Within rev-vdW-DF2//r2SCAN+rVV10, the reaction [C2H3O2]* + HfCp(NMe2)3 → NMe2* + [C2H3O2]Hf(C5H5)(NMe2)2 (HfCp(NMe2)3 = (cyclopentadienyl)tris(dimethylamido)hafnium) at a full inhibitor layer of acetic acid (bound by AcOH + OH* → C2H3O2* + H2O; 3.4 per nm²), less one molecule per cell, on amorphous SiO2 with 4.1 OH per nm² (1.45 nm² cell) (remark: not checked against measurements; one patch of a glass that a learned potential made; the separated products may be too high; the slab has a lower form) is found to have a reaction energy (from the separated reactants to the separated products) of -0.37 eV.
Within r2SCAN+rVV10, the reaction SiHCl(g) → SiHCl* (addition to dangling bonds; the Si atom bridges the two sites) at the two atoms of one dimer (bare Si and bare Si) on otherwise H-passivated Si(001)-2×1 surface (2.36 nm² surface cell) (remark: not checked against measurements) is found to have a reaction energy (from the separated reactants to the product) of -3.39 eV.
Within HSE06-D3(BJ)//r2SCAN+rVV10, the reaction MoCl5 → MoCl4* + Cl* at a full inhibitor layer of acetic acid (bound by AcOH + OH* → C2H3O2* + H2O; 5.4 per nm²), less one molecule per cell, on amorphous Al2O3 surface bearing 7.2 OH groups per nm² (1.11 nm² supercell) (remark: not checked against measurements; one patch of a glass that a learned potential made; the reference layer relaxed to a lower form; the slab has a lower form) is found to have a reaction energy (from the separated reactants to the adsorbed products) of 1.14 eV.
Within r2SCAN+rVV10, the reaction SiCl2(g) → SiCl2* (addition to dangling bonds; the Si atom bridges the two sites) at two bonded surface atoms (bare Ge and bare Ge) on otherwise H-covered Si(110) (1.25 nm² cell) (remark: not checked against measurements) is found to have a reaction energy (from the separated reactants to the product) of -1.95 eV.
the formation of BN(C(CH3)(NCH(CH3)2))(CH(CH3)2)* and H* from BHN(C(CH3)(NCH(CH3)2))(CH(CH3)2)* on the (0001) surface of cobalt was studied in optB88-vdW//rev-vdW-DF2 (remark: not checked against measurements), where its reaction energy (each species adsorbed separately) equals -0.31 eV.
the reaction Ru(cyclo[C(CHCH3)CHCHCHCH])* → Ru* + cyclo[C(CHCH3)CHCHCHCH]* on Ru(10-11) was studied in RPBE//rev-vdW-DF2 (remark: this method puts whole depositions too far uphill), where its reaction energy (each species adsorbed separately) equals -0.06 eV.
Within optB88-vdW//rev-vdW-DF2, the reaction SiClCH3* → SiCH3* + Cl* on Co/Si-terminated CoSi(100) (remark: not checked against measurements) is found to have a reaction energy (each species adsorbed separately) of 0.15 eV.
the loss of one H atom from adsorbed CH2CH to the W(110) surface, leaving CH2C* and H* was studied in RPBE//rev-vdW-DF2 (remark: not checked against measurements), where its reaction energy (each species adsorbed separately) equals -0.21 eV.
Within RPBE//rev-vdW-DF2, the reaction AlH(CH3)2* → AlH(CH3)* + CH3* on Al/Ni-terminated NiAl(110) precovered with 8.5 CO per nm² (surface cell area 0.94 nm²) (remark: this method puts whole depositions too far uphill; the layer rearranges into a higher form than its reference, and a lower one may exist) is found to have a reaction energy (each species adsorbed separately) of 0.67 eV.
Within r2SCAN+rVV10//rev-vdW-DF2, hydrogen loss from adsorbed SiH2Cl (SiH2Cl* → SiHCl* + H*) on the Ni/Si-terminated NiSi(010) slab with bulk axes b < a < c (remark: not checked against measurements) is found to have a reaction energy (each species adsorbed separately) of -0.91 eV.
N2H4* dissociation to 2 NH2* on the Mo(110) surface covered with 12.5 NH per nm² (surface cell area 1.12 nm²) was studied in rev-vdW-DF2 (remark: not checked against measurements), where its reaction energy (each species adsorbed separately) equals -2.40 eV.
loss of one I atom from adsorbed AlHI to the surface, forming AlH* and I*, on Al-terminated CuAl2(001) (θ phase) was studied in RPBE//rev-vdW-DF2 (remark: this method puts whole depositions too far uphill), where its reaction energy (each species adsorbed separately) equals -0.03 eV.